Calculated properties

Compound, System, Theory, Remark, "Initial-state contribution to the Sc 2p XPS binding-energy shift from the pristine crystal, averaged over 2 atoms 2.5 Å from the defect centre [eV]", "Sc 2p initial-state CLS (binding-energy scale, perfect-crystal reference) of one atom at a distance of 2.8 Å from the defect centre [eV]", "Sc 2p initial-state CLS (binding-energy scale, perfect-crystal reference) of one atom at a distance of 3.3 Å from the defect centre [eV]"
cubic scandium sesquioxide, "Zr_Sc–N_O complex, defect charge 0, Sc site with CN = 6, host d(Sc–O) = 2.08–2.16 Å", r²SCAN, "such values missed their lab check, which had only other elements", -0.27, -0.32, 0.06